First-principles data

kalicinite (KHCO3)
functional: r²SCAN+rVV10
shear modulus of elasticity: 12 GPa
Young's modulus: 31 GPa

Cu9S5 [R-3m]
functional: DFT-r2SCAN
net magnetization: 0.00 Bohr magnetons per atom

SiSeS [P2_1/c, No. 14]
functional: HSE06+D3
computed energy band gap: 3.36 eV

Ca3MnZr4F24 [Pm-3m, No. 221]
functional: PET-OMat corrected by r²SCAN, by heating in classical dynamics
onset temperature of the first change in average crystal symmetry in MD heating runs using a DFT-corrected machine-learning potential: 225 K

FeRh5Al6 [P-3m1, No. 164]
functional: DFT-r2SCAN
B0: 205 GPa

CaMgSi [Pnma, No. 62]
functional: r²SCAN+rVV10
net magnetization: 0.00 Bohr magnetons per atom

cubic GaSb
functional: the RPA on a second structure type (on r²SCAN's orbitals)
relative energy ΔE of the NaCl-type structure (RPA): 276 meV per atom

LaAlSi2 [P-3m1, No. 164], (10-11) surface
functional: DFT-r2SCAN
work function Φ: 3.63 eV

Rb2Sr3I8 [R-3m, No. 166]
functional: DFT-r2SCAN
B0: 10 GPa

YMoO3 [Pnma, No. 62], start: r²SCAN
functional: spin-polarised G₀W₀@r²SCAN
r²SCAN-based G₀W₀ offset of the lowest unoccupied d level above the conduction band edge: 0.00 eV

Ca3SbP [Pm-3m]
functional: the RPA on formation and cohesion (on r²SCAN's orbitals)
RPA cohesive energy: 3.22 eV/atom
ACFDT-RPA formation energy: -1.07 eV/atom

AgMg2AlTe4 [I-42m]
functional: r²SCAN+rVV10
net magnetization: 0.00 Bohr magnetons per atom

β-PtO2 [Pnnm, No. 58]
functional: DFT-r2SCAN
heat of formation: -0.62 eV/atom
experiment: PtO2 (phase not stated): formation enthalpy = -134 kJ/mol (298 K)

α-Bi2O3 [P21/c]
functional: DFT-r2SCAN
V_avg (vs. Li, lower cutoff 1.5 V): 1.90 V
specific capacity for lithium down to 1.5 V: 345 mAh/g
volume change on Li uptake down to 1.5 V: 73 %
theoretical Bi redox share of the capacity, assuming full reduction: 100 %

MnCo5Zn4 [P4/mmm, No. 123]
functional: DFT-r2SCAN
shear modulus of elasticity: 76 GPa
Young's modulus: 193 GPa

CrIr3 [Pm-3m]
functional: DFT-r2SCAN
B0: 315 GPa

CaSi7N10 [Pc, No. 7]
functional: DFT-r2SCAN
B0: 165 GPa

NaAu4F5 [I4/m, No. 87]
functional: DFT-HSE06
computed direct gap Eg^dir: 0.39 eV

CeCuSi [P6_3/mmc, No. 194]
functional: DFT-r2SCAN
B0: 79 GPa

orthorhombic ZnSnN2 [Pna2_1, No. 33]
functional: a photovoltaic cell's simulation (drift-diffusion, with HSE06's gap and AMSET on r²SCAN's bands)
power conversion efficiency under lamp illumination: 17.9 %
FF (lamp illumination): 72 %
Isc per watt of incident lamp light: 459 mA/W
open-circuit photovoltage under lamp light: 0.54 V

Cd3AsI3 [Pm, No. 6], carriers: electrons
functional: a model fitted to full electron-phonon transport (PBEsol, on bands fitted to HSE06's, with spin-orbit coupling)
optimized power factor S²σ for electron doping (directional mean, model calibrated on full matrix elements): 4.9 μW/(cm K²)

Ag2NiCl4 [Imma]
functional: DFT-HSE06
net magnetization: 0.00 Bohr magnetons per atom

Ti2ZnN [Cmcm, No. 63]
functional: DFT-r2SCAN
heat of formation: -1.17 eV/atom

NaAgAs [Imm2, No. 44]
functional: DFT-HSE06
computed energy band gap: 0.00 eV